Computed values

DFT-HSE06 predicts that a substitutional silicon impurity at the phosphorus site (SiP) in GaP (gallium monophosphide) (charge 0, spin 1/2, about Cs symmetry, nucleus: P with 4 Ga at 2.35 to 2.38 Å, 3.84 Å from the atom with the most spin) (remark: probably depends on the cell's size; sensitive to the k-mesh; the isotropic part lacks core polarization) has a principal ³¹P hyperfine value (smallest in size) of 0.51 MHz, a principal ³¹P hyperfine value (middle in size) of 0.61 MHz and a principal ³¹P hyperfine value (largest in size) of 36.1 MHz.